- VTiO4 in P2_1/m, #11: PBEsol+SOC largest spin moment on one atom 0.929 μB, largest orbital moment on one atom, in size 0.019 μB
- Bi4Sb2Se4Te5 in Cm, #8, 2D sheet, thickness 1 layer: rVV10 formation energy -0.16 eV/atom
- Cr2Hf2WC5 in R-3m: r2SCAN+rVV10 density of states within about 0.4 eV of the Fermi level 0.304 states/eV per atom, spin polarisation near the Fermi level 36.99 %, largest spin moment on one atom 2.260 μB
- PtLa2Si in P2_1/m, #11: GGA-PBEsol density of states within about 0.4 eV of the Fermi level 0.830 states/eV per atom, shear modulus (Hill average) 18.91 GPa, Young's modulus (Hill average) 52.48 GPa, highest zone-centre vibration of the computed cell 289.7 cm⁻¹, Poisson's ratio (Hill average) 0.387, longitudinal speed of sound in a polycrystal 3.502 km/s
- Cs2Pt3S4 in Fmmm: r²SCAN formation energy -0.90 eV/atom
- Hf3Si2 in P4/mbm, #127, point defect Ge_Si, 1 out of 12: GGA-PBEsol substitution energy 0.25 eV
- Cd2Mg2STe3 in Cm, #8: HSE shortest distance between two atoms 2.546 Å
- (10-11)-oriented Cu7Au6 surface in R-3m, #166, slab thickness = 12.6 Å: GGA-PBEsol (remark: doubtful) density of states within about 0.2 eV of the Fermi level 0.336 states/eV per atom
- MnCa2I6 in R-3, #148, 2D sheet, thickness 1 layer: BEEF-vdW net magnetic moment 0.56 μB/atom
- CsC2N5 in C2/c: HSE (remark: doubtful: it relaxed to a cell whose proportions differ from the given one's by over 8%) theoretical smallest direct gap 5.915 eV
- RhGe4 in P3121, Pb substituting for Ge (site 1 of 3), 1 in 24: r2SCAN+SOC (remark: doubtful: it includes the strain energy of another functional's geometry) substitution energy 0.87 eV
- SnIr2Sc3 in P4/mmm, #123: PET-OMat-S (machine-learned potential) (remark: without LO-TO splitting) highest zone-center phonon frequency 322 cm-1
- wolframite indium niobate, point defect Lu_Nb, 25% Lu doping: DD-r2SCANH theoretical widest gap near the Fermi level 2.693 eV, theoretical gap between filled and empty levels 2.465 eV, net spin moment of the cell 2 μB, largest spin moment on one atom 0.824 μB
- MoTiN2 in P6_3/mmc, #194, point defect Nb_Mo, 1 out of 8: PET-OMat-S (machine-learned potential) substitution energy -1.25 eV
- PrIrGe in Pnma: HSE density of states within about 0.4 eV of the Fermi level 0.190 states/eV per atom, spin polarisation near the Fermi level -0.34 %, largest spin moment on one atom 1.992 μB
- Fe2TiZrH2 in C2/m, #12: HSE theoretical band gap 0.00 eV
- (110)-oriented MgSrBa2 surface in P4/mmm, #123, slab thickness = 18.3 Å: r2SCAN+SOC surface energy 0.38 J/m2
- Pb3SnSSe3 in Cm, (010) surface, 6.4 Å film: HSE theoretical smallest direct gap 1.183 eV
- (11-20)-oriented AuHfN surface in R-3m, #166, slab thickness = 10.5 Å: vdW-DF-C09 ionization energy 4.04 eV
- AlV3Zr2 in R-3m, #166: r2SCAN+SOC density of states within about 0.4 eV of the Fermi level 1.484 states/eV per atom
- PtScY in P-62m, #189: SCAN+rVV10 density of states within about 0.2 eV of the Fermi level 1.022 states/eV per atom
- LaRhGe, (11-20) film, about 8 Å thick (on the ordered crystal's own axes): r²SCAN work function 3.81 eV
- (010)-oriented ZrAg2Sr2S5 surface in C2/m, #12, slab thickness = 3.9 Å: optB88-vdW ionization energy 6.13 eV
- Sn3Ca9O2 in P-3m1, #164, neutral point defect V_Sn (site 2 of 2), cell size N_atoms = 28: SOGGA11 net spin moment of the cell 1.999 μB, largest spin moment on one atom 0.080 μB